First-principles data

* wurtzite GaN (space group P63mc), B on Ga's site: DD-RSH-CAM emission bandwidth at 300 K for electron capture by a center of charge +1 0.67 eV
* ordered Sc0.125Al0.875N (space group Cm, monoclinic), Cd_{Al}, ordered-alloy cell, site 2a, N coordination number 4, mean interatomic distance to these N atoms 1.91 Å: HSE06 (remark: not checked against measurements) emission bandwidth at 300 K for electron capture by a center of charge 0 0.49 eV
* MgAl2O4 spinel (space group Fd-3m), P on O's site: HSE06 (remark: not checked against measurements) spectral width of the emission at T = 300 K (h⁺ capture, initial q = -1) 0.75 eV
* ordered Mg0.25Zn0.75Se (space group P-43m, cubic), Ti_{Mg}, ordered phase of the alloy: HSE06 (remark: this method missed its lab check on levels) spectral width of the emission at T = 300 K (h⁺ capture, initial q = 0) 0.31 eV
* tausonite (STO), vanadium at the Ti position: DD-RSH-CAM (remark: a charge may not be stable; this method missed its lab check on levels) spectral width of the emission at T = 300 K (h⁺ capture, initial q = -1) 0.79 eV
* ordered In0.125Al0.875N (space group Cm, monoclinic), Sc_{Al}, ordered-alloy cell, site 2a, N coordination number 4, mean interatomic distance to these N atoms 1.91 Å: DD-RSH-CAM emission bandwidth at 300 K for electron capture by a center of charge +1 0.53 eV
* tellurium-I, W_{i}: HSE06 (remark: an unsure finite-size correction; a lower state may be missing; this method missed its lab check on levels) spectral width of the emission at T = 300 K (h⁺ capture, initial q = 0) 0.18 eV
* rhombohedral BTO, Ta_{Ba}: DD-RSH-CAM spectral width of the emission at T = 300 K (h⁺ capture, initial q = +2) 0.71 eV